Calculated properties

transition-state theory on PBEsol with r²SCAN+rVV10's prefactor run on a single Ti adatom on Rh(100) (remark: the same calculation in r2SCAN+rVV10 missed its lab check on barriers) finished: per-path rate constant for hopping in the lowest-barrier direction at 25 °C = 1.2 s⁻¹, per-path rate constant for hopping in the lowest-barrier direction at 100 °C = 360 s⁻¹, per-path rate constant for hopping in the lowest-barrier direction at 250 °C = 240000 s⁻¹, per-path rate constant for hopping in the lowest-barrier direction at 400 °C = 8.6e+06 s⁻¹
transition-state theory on r²SCAN+rVV10 run on isolated S adatom on Ag(111) (remark: this method missed its lab check on barriers) finished: per-path rate constant for hopping in the lowest-barrier direction at 25 °C = 3.2e+09 s⁻¹, per-path rate constant for hopping in the lowest-barrier direction at 100 °C = 1.4e+10 s⁻¹, per-path rate constant for hopping in the lowest-barrier direction at 250 °C = 6.9e+10 s⁻¹, per-path rate constant for hopping in the lowest-barrier direction at 400 °C = 1.7e+11 s⁻¹
transition-state theory on PBEsol with r²SCAN+rVV10's prefactor run on single Ni adatom on monolayer h-BN under 3% of biaxial tension (remark: the same calculation in r2SCAN+rVV10 missed its lab check on barriers) finished: per-path rate constant for hopping in the lowest-barrier direction at 25 °C = 2.3e+07 s⁻¹, per-path rate constant for hopping in the lowest-barrier direction at 100 °C = 2.4e+08 s⁻¹, per-path rate constant for hopping in the lowest-barrier direction at 250 °C = 3.4e+09 s⁻¹, per-path rate constant for hopping in the lowest-barrier direction at 400 °C = 1.5e+10 s⁻¹
transition-state theory on r²SCAN+rVV10 run on a single Pt adatom on Ta(100) (remark: this method missed its lab check on barriers) finished: per-path rate constant for hopping in the lowest-barrier direction at 25 °C = 5e-13 s⁻¹, per-path rate constant for hopping in the lowest-barrier direction at 100 °C = 4.4e-08 s⁻¹, per-path rate constant for hopping in the lowest-barrier direction at 250 °C = 0.019 s⁻¹, per-path rate constant for hopping in the lowest-barrier direction at 400 °C = 25 s⁻¹